Computed values

Sc2Sn2O7 in Fd-3m
functional: PBEsol
formation enthalpy: -2.52 eV per atom

HfSe2Te6TiV2 in P1
functional: HSE06+D3(BJ)
remark: doubtful: it includes the strain energy of another functional's geometry
formation enthalpy: -0.78 eV per atom

Co4Ta5W in P4/mmm
functional: HSE06
formation enthalpy: 0.23 eV per atom

HfSnS3Te in P3m1
functional: r2SCAN
remark: doubtful: it includes the strain energy of another functional's geometry
formation enthalpy: -1.00 eV per atom

Fe2Nb3W in P4/mmm, ferromagnetically ordered
functional: r2SCAN
formation enthalpy: 0.04 eV per atom

Ca4In3Rh in Pmm2
functional: PBEsol
remark: doubtful: it relaxed to a cell whose proportions differ from the given one's by over 8%
formation enthalpy: -0.43 eV per atom

CoAu3 in I4/mmm
functional: PBEsol
remark: not the ground state
formation enthalpy: 0.21 eV per atom

CaFeOSe in P2_1
functional: GAM
remark: doubtful: it includes the strain energy of another functional's geometry
formation enthalpy: -1.24 eV per atom